Calculated properties

r2SCAN gives the (010) surface of WMoGeSi3 (space group Amm2) (6.9 Å film) a calculated bandgap of 0.0 eV.